{"formula": "beta-silicon carbide", "case": "Be at the Si position (Be_Si), 3C polytype, charge -1, spin 1/2, about C3v symmetry, nucleus: C with 3 Si at 1.86 Å, with the most spin", "xc": "PBEsol on HSE06 geometries", "carbon-13 contact hyperfine coupling [MHz]": 52.3, "dipolar ¹³C hyperfine coupling constant T (A∥ = a_iso + 2T) [MHz]": 40.9, "net spin within the atom's Voronoi cell [electrons]": 0.450}
{"formula": "TiO2 (anatase, 16 f.u. cell, 1 S in place of O)", "case": "stress-free, space group P1, the ideal anatase cell's axes a ≤ b, single domain at 0 K and fixed strain", "xc": "DFT (PBEsol)", "remark": "the same calculation in r2SCAN+rVV10 missed its lab check; functionals give different space groups; the cell is polar, so this may be a frozen ferroelectric's response", "lowest principal static dielectric constant": 30.9, "intermediate principal static dielectric constant": 52.6, "maximum static dielectric eigenvalue ε_max": 82.3}
{"formula": "H interstitial near the amorphous La2O3/amorphous SiO2 interface", "case": "host a-La2O3, depth from interface 1: 4.0 Å, bonded neighbors: 1 O at q = +2, 2 La at q = -1", "xc": "HISS", "remark": "one site in one model; a metastable level in HSE06; the glass itself may hold the carrier; the H stays a proton, with its electrons on the stack's own atoms; a charge may be bound only by the small cell; the same calculation in HSE06 missed its lab check", "(+1/0) charge transition level above the a-La2O3 VBM [eV]": 4.65}
{"formula": "amorphous In-Zn oxide (In:Zn = 1:1)", "case": "Zn atom (bonded to 4 O; 2.22 Å from the defect) at an O vacancy (charge +2; the missing O was bonded to 2 In and 2 Zn; nearest metals Zn at 2.1 Å, Zn at 2.2 Å, In at 2.3 Å, In at 2.8 Å and In at 3.3 Å)", "xc": "HSE06 on r²SCAN geometries", "remark": "such values missed their lab check; a learned potential made the glass; the sign means little, as η is near 1", "C_Q(⁶⁷Zn) [MHz]": -29.1}